rutile (TiO₂), (100) slab, 4.6 Å thick film; PBEsol; mean distance to the nearest neighbour: 1.811 Å; distance between the film's outermost nuclei: 4.079 Å; shortest distance between two atoms: 1.801 Å